When the aqueous oxidation of the Si-H bond of Si-H on the dimer of a nine-atom cage cut from Si(100) and capped with H (a cluster model of silicon) by HO2⁻ (3 further explicit waters, etchant at 1 mol/L, multistep oxidation) is calculated with ωB97M-V/SMD//B3LYP-D4 (remark: this method missed its lab check; probably too high, as this functional overestimates saddles with a long O-O bond), the Gibbs energy of the second transition state relative to the separated reactants (H-O forms, Si-H breaks, O-O breaks and H transfer, 25 °C) is 88.0 kJ/mol.

We ran PBE0-D3(BJ)/SMD//B3LYP-D4 on Ge–Si bond cleavage in GeH(SiH₃)F-SiH₃ (a cluster model of SiGe) by OH⁻ in aqueous solution (extra explicit waters: 3, etchant: 1 M, mechanism: associative) (remark: this method missed its lab check; no saddle was found, so a constrained structure stands in for it) and found that its Gibbs energy of the second transition state relative to the separated reactants (Ge-O forms and Ge-Si breaks, 25 °C) is 156.0 kJ/mol.

When the aqueous cleavage of the Ge-O bond of GeH2(SiH3)-OH (a cluster model of SiGe) by HF (3 further explicit waters, etchant at 1 mol/L, associative path) is calculated with LC-ωPBE-D3(BJ)/SMD//B3LYP-D4 (remark: this method missed its lab check; no saddle was found, so a constrained structure stands in for it), the Gibbs energy of the second transition state relative to the separated reactants (Ge-O breaks, 25 °C) is 16.0 kJ/mol.

When the aqueous cleavage of the Si-O bond of Si(OH)F2-OSiH3 (a cluster model of SiO2) by F⁻ (2 further explicit waters, etchant at 1 mol/L, associative path) is calculated with r²SCAN-D4/SMD//B3LYP-D4 (remark: this method missed its lab check; in ωB97M-V/SMD it lies below a neighboring minimum, so is no barrier from that side), the Gibbs energy of the second transition state relative to the separated reactants (Si-O forms, 25 °C) is -1.1 kJ/mol.